DFT results

At the r2SCAN + dilute-defect thermodynamics level, a Si-on-Mo antisite in tetragonal molybdenum silicide (Mo5Si3) in I4/mcm (site of multiplicity 16 and symmetry m..) (remark: not checked against measurements) shows an effective (Arrhenius) formation energy at 300 °C (stoichiometric crystal) of 2.47 eV, an effective (Arrhenius) formation energy at 300 °C (0.2 at.% excess Mo) of 3.60 eV and an effective (Arrhenius) formation energy at 300 °C (0.2 at.% excess Si) of 0.77 eV.